First-principles data

Compound, Space group, Case, Method, Remark, Result
Cu2ZnAsS4, I-42m, -, PBEsol, doubtful, resistivity ρ at 300 K 153 μΩ·cm
CsRbTe, F-43m, -, HSE06, -, average volume per atom 56 Å^3/atom
CrRh3, Pm-3m, -, HSE06, doubtful, net magnetization 0.5 μ_B/atom
NaBaAs, F-43m, -, SCAN0, -, theoretical bandgap energy 2.4 eV
In5AlN6, R3, -, r²SCAN, -, average volume per atom 15 Å^3/atom
Cr2Pt3, I4/mmm, -, r²SCAN, doubtful: it relaxed to a cell whose proportions differ from the given one's by over 8%, average volume per atom 15 Å^3/atom
Nb2MoCo, P4/mmm, -, SevenNet-l3i5 (machine-learned potential), -, average volume per atom 16 Å^3/atom
Ge3Si, P3m1, +2% biaxial (0001) strain at constant perpendicular cell length, HSE06, -, theoretical lowest direct band-gap energy E_dir 0.291 eV